At the PBEsol level, AgCo4Ni3 (space group P3m1, no. 156) (-2.25% biaxial strain in the (0001) plane, other dimensions held) shows a density of states N(E) averaged over approximately E_F ± 0.2 eV of 0.983 states/eV per atom, a spin polarisation near the Fermi level of -65.58 %, a largest atomic spin magnetic moment of 1.692 μ_B, a strain energy of 20.64 meV per atom and an average in-plane stress (tensile positive) of -13.96 GPa. According to r2SCAN, Hf3ZrSb4O2 (space group Amm2) has a density of states N(E) averaged over approximately E_F ± 0.2 eV of 0.141 states/eV per atom. At the LAK level, CrOF2 (space group P4/mmm, no. 123) (remark: not the ground state) shows a theoretical band gap E_g of 0.00 eV. At the r2SCAN level, Ca2ScAgTe4 (space group P2/m, no. 10) shows a θ_D^el of 228.0 K.